phonons alone in r2SCAN, at 300 K gives Mg2Cu3Zn (space group R-3m) a mean free path of electrons at 300 K in r2SCAN of 19.5 nm. a learned potential, harmonic, on a structure that the potential relaxed and DFT didn't gives Pt6Cd2B (space group Fm-3m) (element: B) a lowest optical phonon at Γ (negative if imaginary) by a learned potential of 71 cm⁻¹, a highest phonon at Γ without the LO shift by a learned potential of 593 cm⁻¹, a lowest phonon among the waves that double the cell (negative if imaginary) by a learned potential of 57 cm⁻¹, a most imaginary phonon (negative, or 0 if there is none) by a learned potential of 0 cm⁻¹, a top of the phonon spectrum by a learned potential of 601 cm⁻¹ and a mean phonon frequency by a learned potential of 170 cm⁻¹.